Calculated properties

At the DFT-r2SCAN level, Zn4RuLa in Pmma shows a mean Bader charge (La) of 1.28 e, a mean Bader charge (Ru) of -0.86 e and a mean Bader charge (Zn) of -0.10 e.
According to DFT-r2SCAN, SrYPd2Al4 in Amm2 has a mean Bader charge (Sr) of 1.30 e, a mean Bader charge (Y) of 1.65 e, a mean Bader charge (Pd) of -3.16 e and a mean Bader charge (Al) of 0.84 e.
According to DFT-r2SCAN, Ti4GaN2S in P-6m2 has a mean Bader charge (Ga) of -1.01 e, a mean Bader charge (Ti) of 1.54 e, a mean Bader charge (N) of -1.91 e and a mean Bader charge (S) of -1.34 e.
According to DFT-r2SCAN, AmAg3F8 in C2/m has a mean Bader charge (Ag) of 1.01 e, a mean Bader charge (Am) of 2.64 e and a mean Bader charge (F) of -0.71 e.
At the DFT-r2SCAN level, Pd5BiSe in P4/mmm shows a mean Bader charge (Pd) of -0.10 e, a mean Bader charge (Bi) of 0.65 e and a mean Bader charge (Se) of -0.14 e.
According to DFT-r2SCAN, Pd2IrRh5 in I4/mmm has a mean Bader charge (Rh) of 0.05 e, a mean Bader charge (Ir) of -0.10 e and a mean Bader charge (Pd) of -0.09 e.
At the DFT-r2SCAN level, Sn4Pt2SrBa in Amm2 shows a mean Bader charge (Ba) of 1.23 e, a mean Bader charge (Sr) of 1.40 e, a mean Bader charge (Pt) of -1.40 e and a mean Bader charge (Sn) of 0.04 e.
At the DFT-r2SCAN level, In2ZnPbO6 in R3 shows a mean Bader charge (Pb) of 2.07 e, a mean Bader charge (Zn) of 1.37 e, a mean Bader charge (In) of 1.96 e and a mean Bader charge (O) of -1.23 e.
At the DFT-r2SCAN level, Hf7As4 in C2/m shows a mean Bader charge (Hf) of 1.04 e and a mean Bader charge (As) of -1.83 e.
At the DFT-r2SCAN level, Nb3Ti in P4/mmm shows a mean Bader charge (Ti) of 0.79 e and a mean Bader charge (Nb) of -0.26 e.
At the DFT-r2SCAN level, Zn2Ir2V in Cmmm shows a mean Bader charge (V) of 1.31 e, a mean Bader charge (Ir) of -0.96 e and a mean Bader charge (Zn) of 0.31 e.
At the DFT-r2SCAN level, YTlSi2O6 in C2/c shows a mean Bader charge (Tl) of 0.78 e, a mean Bader charge (Y) of 2.30 e, a mean Bader charge (Si) of 3.32 e and a mean Bader charge (O) of -1.62 e.
At the DFT-r2SCAN level, Au in Fm-3m shows a mean Bader charge (Au) of 0.00 e.
According to DFT-r2SCAN, NaCrP2S6 in P21/c has a mean Bader charge (Na) of 0.88 e, a mean Bader charge (Cr) of 1.40 e, a mean Bader charge (P) of 1.40 e and a mean Bader charge (S) of -0.85 e.
According to DFT-r2SCAN, PrB2C2 in P4/mbm has a mean Bader charge (Pr) of 1.72 e, a mean Bader charge (B) of 1.72 e and a mean Bader charge (C) of -2.58 e.
According to DFT-r2SCAN, AgAsS2 in Cc has a mean Bader charge (Ag) of 0.47 e, a mean Bader charge (As) of 0.88 e and a mean Bader charge (S) of -0.67 e.